Ag (R-3m), (10-11) surface, 7.4 Å film by LDA (remark: doubtful: it includes the strain energy of another functional's geometry) => γ_surf 1.18 J m⁻²; vs observed: Ag (Fm-3m): mean surface energy 1.14 J/m² (crystal-vapor)
Ru2FeSn (Fm-3m), (110) surface, 6.5 Å film by MACE-MPA-0 (machine-learned potential) => γ_surf 1.64 J m⁻²
tetragonal LaC2 (I4/mmm), (110) surface, 11.0 Å film by GGA-PBE => γ_surf 0.63 J m⁻²
MoGaSi (P3212), (0001) facet, 11.0 Å film by RPBE (remark: doubtful: it includes the strain energy of another functional's geometry) => γ_surf 1.78 J m⁻²
MoPt (Pmma), (100) surface, 6.7 Å film by GGA-PBE => γ_surf 2.33 J m⁻²
MgIn2 (C2/m), (010) facet, 6.5 Å film by PET-OMat-S (machine-learned potential) => γ_surf 0.47 J m⁻²
Ti2NbN3 (I4/mmm), (001) facet, 19.2 Å film by PET-MAD-S 1.6 (machine-learned potential) => γ_surf 1.35 J m⁻²
TiSi (Cmmm), (100) surface, 9.1 Å film by GGA-PBEsol (remark: doubtful: it includes the strain energy of another functional's geometry) => γ_surf 1.91 J m⁻²
SrCaO2 (P-6m2), (11-20) surface, 3.4 Å film by GGA-PBE (remark: doubtful: it includes the strain energy of another functional's geometry) => γ_surf 0.71 J m⁻²
Fe2CoNi (Pmma), (100) facet, 5.3 Å film by GGA-PBEsol => γ_surf 2.77 J m⁻²
rhombohedral indium oxide, (0001) facet, 12.1 Å film by MACE-MPA-0 (machine-learned potential) => γ_surf 1.15 J m⁻²
dhcp aluminum, (0001) facet, 4.7 Å film by r²SCAN => γ_surf 0.84 J m⁻²; vs observed: Al (Fm-3m): mean surface energy 1.1 J/m² (300 K, approximate)